Computed values

When Cd$_2$SnTe$_4$Tl$_2$ (C2/m, #12) is calculated with optB88-vdW, the harmonic average of the effective mass of holes over crystal directions is 0.314 m₀. When AsCaHMg (P4/nmm, #129) is calculated with r²SCAN, the harmonic average of the effective mass of holes over crystal directions is 0.695 m₀. We ran M11-L on Al$_5$N$_6$Sc (P3m1, #156) and found that its harmonic average of the effective mass of holes over crystal directions is 1.651 m₀. When C$_3$Cd$_2$MgN$_6$ (C2/m, #12) is calculated with r²SCAN, the harmonic average of the effective mass of holes over crystal directions is 0.898 m₀, the maximum zone-centre vibrational frequency of the computational cell is 2104 cm-1 and the enthalpy of mixing ΔH$_{mix}$ from the R$\bar{3}$m end members MgCN$_2$ and CdCN$_2$ is 4.051 meV/atom. When CsInC2S6 (R-3) is calculated with LDA, the harmonic average of the effective mass of holes over crystal directions is 1.399 m₀. When NaGaS2 (P-3m1) is calculated with LDA, the harmonic average of the effective mass of holes over crystal directions is 0.560 m₀. We ran TASK on CaCu$_2$SSe$_3$Sn (Cm, #8) (remark: doubtful) and found that its harmonic average of the effective mass of holes over crystal directions is 0.907 m₀. When ordered Al$_{1.5}$Ga$_{0.5}$S$_3$ (P1, #1) is calculated with r2SCAN+D3(BJ)-ATM, the harmonic average of the effective mass of holes over crystal directions is 1.537 m₀. We ran r²SCAN on AsBeNa (P$\bar{6}$m2, #187) and found that its harmonic average of the effective mass of holes over crystal directions is 0.538 m₀. When Ag$_2$HfTe$_4$Zn (I$\bar{4}$, #82) is calculated with r²SCAN, the harmonic average of the effective mass of holes over crystal directions is 0.523 m₀. When LuMgOP (R$\bar{3}$m, #166) is calculated with PBEsol, the harmonic average of the effective mass of holes over crystal directions is 0.590 m₀, the G$_H$ is 53.36 GPa, the Young's modulus E in the Hill approximation is 134.8 GPa, the single-crystal elastic constant C11 is 156.6 GPa and the single-crystal elastic constant C12 is 72.83 GPa. When ordered CaS$_{0.8}$Se$_{0.2}$ (I4/mmm, #139) is calculated with r²SCAN, the harmonic average of the effective mass of holes over crystal directions is 0.512 m₀, the G$_H$ is 41.44 GPa, the Young's modulus E in the Hill approximation is 100.8 GPa, the single-crystal elastic constant C11 is 111.7 GPa and the single-crystal elastic constant C12 is 42.79 GPa. When FrGaO$_2$ (I$\bar{4}$2d, #122) is calculated with r²SCAN, the harmonic average of the effective mass of holes over crystal directions is 2.463 m₀, the G$_H$ is 32.23 GPa, the Young's modulus E in the Hill approximation is 84.57 GPa, the single-crystal elastic constant C11 is 143.5 GPa and the single-crystal elastic constant C12 is 31.03 GPa. When IrLaO$_6$Po (P312, #149) is calculated with r²SCAN (remark: doubtful), the harmonic average of the effective mass of holes over crystal directions is 1.552 m₀. When C$_4$Si$_3$Ti (Amm2, #38) is calculated with PBEsol (remark: doubtful), the harmonic average of the effective mass of holes over crystal directions is 1.313 m₀. When Hf$_2$O$_7$Ra$_2$Sr (I4/mmm, #139) is calculated with rev-vdW-DF2 (remark: doubtful), the harmonic average of the effective mass of holes over crystal directions is 1.624 m₀. We ran PBEsol on Be$_3$Mg$_5$S$_6$Se$_2$ (P3m1, #156) and found that its harmonic average of the effective mass of holes over crystal directions is 0.575 m₀, its G$_H$ is 20.74 GPa, its Young's modulus E in the Hill approximation is 56.12 GPa, its single-crystal elastic constant C11 is 93.96 GPa and its single-crystal elastic constant C12 is 45.74 GPa. When Rb2TeBr4I2 (C2/m) is calculated with v2-sregTM, the harmonic average of the effective mass of holes over crystal directions is 1.190 m₀. We ran r²SCAN on BaF$_3$Fr (R3c, #161) (remark: doubtful) and found that its harmonic average of the effective mass of holes over crystal directions is 1.857 m₀. We ran mBEEF on Cs$_2$Se$_4$TlV (I$\bar{4}$2m, #121) (remark: doubtful) and found that its harmonic average of the effective mass of holes over crystal directions is 1.504 m₀. When AgAuZnSiSe4 (I-4) is calculated with r2SCAN-L (remark: doubtful: the gap is so narrow that the bands may be inverted), the harmonic average of the effective mass of holes over crystal directions is 0.783 m₀. When CsGaH$_2$ (Cmcm, #63) is calculated with TM, the harmonic average of the effective mass of holes over crystal directions is 0.238 m₀. We ran LAK on AgAuCuPSe$_4$ (I$\bar{4}$, #82) and found that its harmonic average of the effective mass of holes over crystal directions is 0.197 m₀. We ran PBEsol on ordered Mg$_{0.4}$Hg$_{0.2}$Zn$_{0.4}$Se (R3m, #160) and found that its harmonic average of the effective mass of holes over crystal directions is 0.240 m₀, its G$_H$ is 18.01 GPa, its Young's modulus E in the Hill approximation is 48.60 GPa, its single-crystal elastic constant C11 is 81.91 GPa and its single-crystal elastic constant C12 is 39.15 GPa. We ran r²SCAN on ordered In$_{0.2}$Al$_{0.8}$Sb$_{0.8}$As$_{0.2}$ (R3m, #160) (remark: doubtful: the gap is so narrow that the bands may be inverted) and found that its harmonic average of the effective mass of holes over crystal directions is 0.181 m₀. We ran HSE06 on Ba$_2$H$_2$Se (I4/mmm, #139) (remark: doubtful) and found that its harmonic average of the effective mass of holes over crystal directions is 2.892 m₀. When FInLi$_2$O$_2$ (P$\bar{3}$m1, #164) is calculated with r²SCAN (remark: doubtful), the harmonic average of the effective mass of holes over crystal directions is 1.306 m₀. When ordered InTeBr$_{0.5}$I$_{0.5}$ (Cm, #8) is calculated with optPBE-vdW, the harmonic average of the effective mass of holes over crystal directions is 0.497 m₀, the G$_H$ is 5.78 GPa, the Young's modulus E in the Hill approximation is 14.89 GPa and the Voigt-Reuss-Hill Poisson ratio ν$_{VRH}$ is 0.289. When Pb2F2ClBr (P4mm) is calculated with PBEsol, the harmonic average of the effective mass of holes over crystal directions is 1.186 m₀, the G$_H$ is 18.96 GPa, the Young's modulus E in the Hill approximation is 50.40 GPa, the single-crystal elastic constant C11 is 83.36 GPa and the single-crystal elastic constant C12 is 43.26 GPa. When Li$_2$MnSe$_4$Sn (I$\bar{4}$, #82) is calculated with PBEsol (remark: doubtful), the harmonic average of the effective mass of holes over crystal directions is 1.457 m₀. When AcGaLi$_2$SSe$_3$ (Cm, #8) is calculated with PBEsol, the harmonic average of the effective mass of holes over crystal directions is 0.611 m₀, the G$_H$ is 26.72 GPa, the Young's modulus E in the Hill approximation is 68.43 GPa, the Voigt-Reuss-Hill Poisson ratio ν$_{VRH}$ is 0.281 and the longitudinal acoustic velocity (polycrystalline average) is 4.046 km s⁻¹. When ordered InSbS$_{1.5}$Se$_{1.5}$ (R3m, #160) is calculated with rVV10, the harmonic average of the effective mass of holes over crystal directions is 0.682 m₀.